Calculated properties

Task: estimate the r2SCAN+rVV10 result for the band of the rock of SiH3 bonded to Si (the lower in wavenumber of 2 such; one mode per cell) at the reacting site after the step Si2H6(g) → Si2H5* + H* (at the two atoms of one dimer (bare Si and bare C)) on clean Si(001)-(2×1) surface (2.4 nm² cell) (remark: the product may have lower forms).
Answer: harmonic normal-mode frequency 476 cm-1

Q: What does rev-vdW-DF2 give for the band of the bend of GeH bonded to three Ge (the lower in wavenumber of 2 such; one mode per cell) at the reacting site after the step GeH3* → GeH* + H2(g) (at two bonded surface atoms (Ge-GeH3 and Ge-H)) on otherwise hydrogen-terminated Ge(110) surface (1.4 nm² cell) (remark: the product may have lower forms)?
A: The harmonic normal-mode frequency is 526 cm-1.

Task: estimate the PBEsol at r2SCAN's lattice result for As on Si's site next to interstitial H in α-quartz SiO2 in P3221 (charge 0, C1 symmetry, local vibrational mode: the highest of 4, mainly a stretch of O-H).
Answer: mode frequency (harmonic) 3328 cm-1

Task: estimate the r2SCAN+rVV10 result for the band of the antisymmetric deformation of CH3 bonded to N (12 modes per cell) at the reacting site after the step N-H* + Hf(NMe2)4 → N-Hf(NMe2)3* + HNMe2 on NH2/NH-terminated β-Si3N4(0001) (6.0 NH2 nm⁻², 6.0 NH nm⁻²) (1.5 nm² cell) (remark: such values missed their lab check in r2SCAN+rVV10; the product may have lower forms).
Answer: intensity-weighted band center in the harmonic approximation 1478 cm-1 and harmonic wavenumber with deuterium substituted for hydrogen 1065 cm-1

Q: What does rev-vdW-DF2 give for the band of the O-H stretch of weakly hydrogen-bonded OH bonded to Al (6 modes per cell) on AlN(10-10), with one OH on each top Al and one H on each top N (0.9 nm² cell)?
A: The intensity-weighted band center in the harmonic approximation is 3615 cm-1.

Q: What does PBEsol give for the band of the bend of CH bonded to two C (mixed with the C-C stretch of CH bonded to two C; the highest in wavenumber of 9 such; one mode per cell) at the reacting site after the step OH* + aniline → NHPh* + H2O on HfO2(-111) (monoclinic, hydroxylated, terminal OH 2.3/nm², bridging OH 2.3/nm²) (1.3 nm² cell) (remark: such values missed their lab check in r2SCAN+rVV10; the product may have lower forms)?
A: The harmonic normal-mode frequency is 1467 cm-1.

Q: What does rev-vdW-DF2 give for the band of the O-H stretch of OH bonded to two Al (5 modes per cell) at the reacting site after the step O-H* + HfI4 → O-HfI3* + HI on hydroxylated α-Al2O3(0001), with 15.3 bridging OH per nm² (1.4 nm² cell) (remark: such values missed their lab check in r2SCAN+rVV10; the product may have lower forms)?
A: The intensity-weighted band center in the harmonic approximation is 3611 cm-1.

Task: estimate the ωB97X-D3(BJ) result for gaseous LaOCl (name: chlorooxolanthanum).
Answer: vibrational wavenumber in the harmonic approximation (mode 1 out of 3, lowest first) 126 cm-1, vibrational wavenumber in the harmonic approximation (mode 2 out of 3, lowest first) 316 cm-1 and vibrational wavenumber in the harmonic approximation (mode 3 out of 3, lowest first) 819 cm-1

Task: estimate the RPBE at r2SCAN's lattice result for B on Ge's site next to interstitial H in zinc-blende SiGe in F-43m (an ordered alloy, charge 0, C3v symmetry, local vibrational mode: the 2nd highest of 6, 2-fold degenerate).
Answer: harmonic frequency calculated in the 64-atom host supercell with one k-point 660 cm-1

Task: estimate the r2SCAN result for an interstitial H atom neighboring Mg at the Si position (H_{i}–Mg_{Si}) in 4H-SiC (4H polytype, charge 0, C1 but nearly Cs symmetry, local vibrational mode: the 2nd highest of 3, a bend or wag of H across its bond to C) (remark: a nearby empty level may soften the modes too much).
Answer: mode frequency (harmonic) 1182 cm-1, harmonic frequency calculated in the 96-atom host supercell with one k-point 1231 cm-1 and wavenumber ν̃ in the harmonic approximation (C-13 rather than C-12 at a site 1.08 Å away from the defect's H) 1175 cm-1

Q: What does r2SCAN+rVV10 give for the band of the Ga-O stretch of OH bonded to Ga (the highest in wavenumber of 3 such; 4 modes per cell) on hydroxylated β-Ga2O3(010) bearing 5.8 terminal OH and 5.8 μ-OH per nm² (1.4 nm² cell) (remark: such values missed their lab check in r2SCAN+rVV10; noisy force constants)?
A: The intensity-weighted band center in the harmonic approximation is 658 cm-1 and the harmonic wavenumber with deuterium substituted for hydrogen is 646 cm-1.

Q: What does RPBE at r2SCAN's lattice give for Si at the In position neighboring N at the O position (SiIn–NO) in bixbyite In2O3 (charge 0, C1 symmetry, local vibrational mode: the highest of 7 found about its light atoms, shared by the defect's Si and N) (remark: its lab check passed, but had no case like this; the structure may be metastable in r2SCAN)?
A: The mode frequency (harmonic) is 869 cm-1.

Q: What does RPBE at r2SCAN's lattice give for an interstitial H atom (H_{i}) in zinc-blende AlAs (charge +1, Cs but nearly C3v symmetry, local vibrational mode: the 2nd highest of 6) (remark: may lie within the host's longitudinal optical band)?
A: The harmonic frequency calculated in the 64-atom host supercell with one k-point is 425 cm-1.

Q: What does PBEsol at r2SCAN's lattice give for an interstitial H atom neighboring Y at the Hf position (H_{i}–Y_{Hf}) in HfSiO4 in I4_1/amd, #141 (charge 0, C1 symmetry, local vibrational mode: the 3rd highest of 4, in a phonon gap) (remark: its lab check passed, but had no case like this)?
A: The mode frequency (harmonic) is 835 cm-1.

Task: estimate the RPBE at r2SCAN's lattice result for an interstitial H atom neighboring N at the As position (H_{i}–N_{As}) in ZB GaAs (charge +1, C3v symmetry, local vibrational mode: the 3rd highest of 4, 2-fold degenerate).
Answer: harmonic frequency calculated in the 64-atom host supercell with one k-point 426 cm-1

Task: estimate the ωB97X-D3(BJ) result for gaseous GeH2I (name: iodogermyl radical).
Answer: vibrational wavenumber in the harmonic approximation (mode 1 out of 6, lowest first) 270 cm-1, vibrational wavenumber in the harmonic approximation (mode 2 out of 6, lowest first) 554 cm-1, vibrational wavenumber in the harmonic approximation (mode 3 out of 6, lowest first) 629 cm-1, vibrational wavenumber in the harmonic approximation (mode 4 out of 6, lowest first) 844 cm-1, vibrational wavenumber in the harmonic approximation (mode 5 out of 6, lowest first) 2112 cm-1 and vibrational wavenumber in the harmonic approximation (mode 6 out of 6, lowest first) 2148 cm-1